First-principles data

According to PBEsol, the (11-20) facet of rhombohedral Sn₂CGe (R3m) (7.8 Å film) has an E_surf of 0.64 J/m².
At the revPBE level, the (001) facet of rock-salt HfN (11.3 Å film) (remark: doubtful: it includes the strain energy of another functional's geometry) shows an E_surf of 1.31 J/m².
At the PBE level, the (001) facet of monoclinic Co₂Cu (P2/m) (18.5 Å film) shows an E_surf of 1.62 J/m².
According to PET-OMat-S (machine-learned potential), the (110) facet of GaP (13.5 Å film) has an E_surf of 0.74 J/m². In the lab, the (110) surface of GaP (F-43m) shows a surface energy of 1.9 J/m² (zinc-blende, (110) face).
According to PBEsol, the (110) surface of PtNi3Al4 (P4/mmm) (6.1 Å film) has an E_surf of 1.64 J/m².
According to r²SCAN+rVV10, the (11-20) facet of trigonal ordered Mg₀.₅Cd₀.₅S (P3m1) (12.2 Å film) has an E_surf of 0.63 J/m².
At the r2SCAN level, the (010) surface of CdHg2Zn2Te5 (Imm2) (4.5 Å film) shows an E_surf of 0.19 J/m².
According to MS2, the (110) facet of B2 KCl (Pm-3m) (16.3 Å film) (remark: doubtful: it includes the strain energy of another functional's geometry) has an E_surf of 0.22 J/m². Experiment gives KCl (Fm-3m) a mean surface energy of 0.11 J/m² (298 K).